{"compound": "WSi2", "space_group": "I4/mmm", "system": "Rh migration by the vacancy mechanism, on Si's site, paired with a vacancy of Si", "method": "PBEsol on r2SCAN geometries", "remark": "the same calculation in r2SCAN missed its lab check; may not be converged with the cell's size; an upper bound", "extrinsic diffusion activation energy (fixed vacancy concentration) [eV]": 0.54}
{"compound": "vanadium mononitride (VN)", "space_group": "P-6m2, no. 187", "system": "Mn diffusion via vacancies, V-site substitutional–vacancy pair, vacancy also on the V site", "method": "PBEsol on r2SCAN geometries", "remark": "the same calculation in r2SCAN missed its lab check", "extrinsic diffusion activation energy (fixed vacancy concentration) [eV]": 2.54}
{"compound": "Pd2Si", "space_group": "P-62m", "system": "Na migration by the vacancy mechanism, on Pd's site, paired with a vacancy of Pd", "method": "PBEsol on r2SCAN geometries", "remark": "the same calculation in r2SCAN missed its lab check", "extrinsic diffusion activation energy (fixed vacancy concentration) [eV]": 1.25}
{"compound": "OsAl", "space_group": "Pm-3m", "system": "Co migration by the vacancy mechanism, on Al's site, paired with a vacancy of Al", "method": "PBEsol on r2SCAN geometries", "remark": "the same calculation in r2SCAN missed its lab check; an upper bound", "extrinsic diffusion activation energy (fixed vacancy concentration) [eV]": 3.74}
{"compound": "titanium disilicide (TiSi₂)", "space_group": "Cmcm, no. 63", "system": "Ni diffusion via vacancies, replacing titanium, paired with a titanium vacancy, with a < c < b", "method": "r2SCAN", "remark": "this method missed its lab check", "extrinsic diffusion activation energy (fixed vacancy concentration) [eV]": 3.74}
{"compound": "MoP", "space_group": "P-6m2", "system": "Sn migration by the vacancy mechanism, on Mo's site, paired with a vacancy of Mo", "method": "r2SCAN", "remark": "this method missed its lab check; a structure wasn't relaxed in its final electronic state; an upper bound", "extrinsic diffusion activation energy (fixed vacancy concentration) [eV]": 3.26}
{"compound": "titanium monocarbide (TiC)", "space_group": "Fm-3m, no. 225", "system": "Fe diffusion via vacancies, substituting for C, as a complex with a vacant C site", "method": "RPBE on r2SCAN geometries", "remark": "the same calculation in r2SCAN missed its lab check; a lower path may be missing", "extrinsic diffusion activation energy (fixed vacancy concentration) [eV]": 1.68}
{"compound": "Mo3Si", "space_group": "Pm-3n", "system": "Pt migration by the vacancy mechanism, on Mo's site, paired with a vacancy of Mo", "method": "RPBE on r2SCAN geometries", "remark": "the same calculation in r2SCAN missed its lab check; an upper bound", "extrinsic diffusion activation energy (fixed vacancy concentration) [eV]": 1.59}